{"formula": "AlN", "case": "vacancy–vacancy complex (VAl–VN)", "xc": "DFT-r2SCAN", "remark": "at or just beyond a band edge in HSE06", "(-2/-3) CTL above the VBM [eV]": 5.28}
{"formula": "chalcopyrite SnMgAs2", "case": "C atom occupying an As lattice site (CAs)", "xc": "DFT-HSE06", "(0/-1) CTL above the VBM [eV]": 0.03, "(0/-1) CTL below the CBM [eV]": 1.27}
{"formula": "monoclinic ZrO2", "case": "Ta atom occupying a Zr lattice site (TaZr)", "xc": "PBE0", "(+1/0) CTL above the VBM [eV]": 4.96}
{"formula": "SrLi4P2", "sg": "R-3m", "case": "vacancy on the Li sublattice (VLi), 6c lattice site at (0, 0, 0.43) in reduced coordinates", "xc": "r²SCAN with HSE06 band edges", "(0/-1) CTL above the VBM [eV]": 0.04, "(0/-1) CTL below the CBM [eV]": 1.61}
{"formula": "Ta2MgO6", "sg": "Pbcn", "case": "native Ta interstitial (Ta_i)", "xc": "DFT-HSE06", "remark": "further charges may be stable", "(-2/-3) CTL above the VBM [eV]": 5.22, "(-2/-3) CTL below the CBM [eV]": 0.53}
{"formula": "CdZnSe2", "sg": "I-42d", "case": "In on Cd's site", "xc": "DFT-HSE06", "(+1/0) CTL above the VBM [eV]": 1.88, "(+1/0) CTL below the CBM [eV]": 0.02}
{"formula": "TiSr6O8", "sg": "Fm-3m", "case": "N atom occupying an O lattice site (NO), Wyckoff position 24e at (0.2, 0, 0)", "xc": "r²SCAN with HSE06 band edges", "remark": "further charges may be stable", "(+3/0) CTL above the VBM [eV]": 1.63, "(+3/0) CTL below the CBM [eV]": 3.12, "(0/-1) CTL above the VBM [eV]": 1.91, "(0/-1) CTL below the CBM [eV]": 2.84}
{"formula": "HfBaSi3O9", "sg": "P-6c2", "case": "antisite Si on the Hf sublattice (SiHf)", "xc": "r²SCAN with HSE06 band edges", "(+1/0) CTL above the VBM [eV]": 1.13, "(+1/0) CTL below the CBM [eV]": 5.35}
{"formula": "SnO", "sg": "Pmn21", "case": "C atom occupying an O lattice site (CO)", "xc": "DFT-HSE06", "remark": "further charges may be stable", "(+4/+3) CTL above the VBM [eV]": 0.03, "(+4/+3) CTL below the CBM [eV]": 2.05, "(+3/+2) CTL above the VBM [eV]": 0.25, "(+3/+2) CTL below the CBM [eV]": 1.83, "(+2/+1) CTL above the VBM [eV]": 0.50, "(+2/+1) CTL below the CBM [eV]": 1.58}
{"formula": "Mg3CdTe4", "sg": "P-4m2", "case": "Cd on Te's site", "xc": "DD-RSH-CAM", "(+2/+1) CTL above the VBM [eV]": 1.81, "(+2/+1) CTL below the CBM [eV]": 1.59, "(+1/0) CTL above the VBM [eV]": 1.86, "(+1/0) CTL below the CBM [eV]": 1.54, "(0/-1) CTL above the VBM [eV]": 2.68, "(0/-1) CTL below the CBM [eV]": 0.72}
{"formula": "BaSi7N10", "sg": "Pc", "case": "Al atom occupying a Si lattice site (AlSi), Wyckoff position 2a (0.11, 0.38, 0.36)", "xc": "DFT-HSE06", "remark": "further charges may be stable", "(0/-1) CTL above the VBM [eV]": 0.93, "(0/-1) CTL below the CBM [eV]": 4.34}
{"formula": "GaZnAsS", "sg": "R3m", "case": "antisite As on the S sublattice (AsS)", "xc": "DFT-HSE06", "(0/-1) CTL above the VBM [eV]": 0.04, "(0/-1) CTL below the CBM [eV]": 1.87}
{"formula": "cinnabar-type HgSe", "case": "La atom occupying a Hg lattice site (LaHg)", "xc": "DFT-HSE06", "remark": "further charges may be stable", "(+1/0) CTL above the VBM [eV]": 1.41, "(+1/0) CTL below the CBM [eV]": 0.01}
{"formula": "GaMg2AgS4", "sg": "I-42m", "case": "vacancy on the Ga sublattice (VGa)", "xc": "DFT-HSE06", "remark": "further charges may be stable", "(0/-1) CTL above the VBM [eV]": 1.40, "(0/-1) CTL below the CBM [eV]": 1.87, "(-1/-3) CTL above the VBM [eV]": 2.43, "(-1/-3) CTL below the CBM [eV]": 0.84}
{"formula": "InScS3", "sg": "Cmc21", "case": "antisite S on the In sublattice (SIn)", "xc": "DFT-HSE06", "remark": "further charges may be stable", "(+1/-1) CTL above the VBM [eV]": 1.12, "(+1/-1) CTL below the CBM [eV]": 1.55}
{"formula": "Ba3NF3", "sg": "P21/m", "case": "O atom occupying a N lattice site (ON)", "xc": "r²SCAN with HSE06 band edges", "(+1/0) CTL above the VBM [eV]": 2.26, "(+1/0) CTL below the CBM [eV]": 0.01}